Computed values

Cu<sub>2</sub>S (Pn-3m, cubic) by DFT (PBEsol) → hole mass (harmonic mean over directions) 0.469 m_e; vs measured: Cu2S (γ): hole mass 1.7 m_e (300 K)
CaHgGeSe3 (P-6) by DFT (PBE) → hole mass (harmonic mean over directions) 0.894 m_e, elastic constant C11 15.49 GPa, elastic constant C12 32.09 GPa, elastic constant C13 9.02 GPa, elastic constant C33 23.47 GPa
H<sub>2</sub>TaNbO<sub>6</sub> (R32, rhombohedral) by DFT (PBE) → hole mass (harmonic mean over directions) 0.790 m_e
Li2ZrTeO6 (R3) by DFT (PBEsol) (remark: doubtful) → hole mass (harmonic mean over directions) 2.568 m_e